Within HSE06 hybrid DFT, Ti substituting for Y in LaYRu2Si2 [P4mm] (1 in 4) (remark: doubtful: it includes the strain energy of another functional's geometry) is found to have a substitution energy of 0.86 eV. Within r2SCAN meta-GGA, the neutral Ta vacancy (VTa) (site 1 of 2) in Ta₃Sn [P4/mmm, no. 123] (cell size N_atoms = 32) is found to have a density of states within about 0.4 eV of the Fermi level of 0.667 states/eV per atom. Within TM, Mn substituting for Rh in Hf3Rh2PdGaAl2 [Cm] (1 in 6) (remark: doubtful: it includes the strain energy of another functional's geometry) is found to have a substitution energy of 1.56 eV. Within HSE06 hybrid DFT, a (110)-oriented surface of K₂NaIrH₆ [Fm3̄m, no. 225] (11.3-Å-thick slab) is found to have a computed smallest direct gap of 3.273 eV. Bi substituting for Se (BiSe) in PbB₂Se₄ [I422, no. 97] (sublattice concentration 1/16) was studied in r2SCAN meta-GGA, where its net spin moment of the cell equals 1 μB and its largest spin moment on one atom equals 0.170 μB. Within DFT-LDA, a (100)-oriented surface of SrMg₂InGe [I4mm, no. 107] (9.1-Å-thick slab) (remark: doubtful: it includes the strain energy of another functional's geometry) is found to have a surface energy of 0.91 J/m². Within GGA-PBEsol, ScPd14Zn [P4/mmm] is found to have an elastic constant C33 of 233.2 GPa, an elastic constant C44 of 86.49 GPa and a Poisson's ratio (Hill average) of 0.359. Ir₂CoNi [I4̄m2, no. 119] was studied in GGA-PBEsol, where its lattice constant a equals 3.610 Å, its lattice constant c equals 7.462 Å, its density equals 17.15 g/cm³, its mean distance to the nearest neighbour equals 2.553 Å and its shortest distance between two atoms equals 2.553 Å.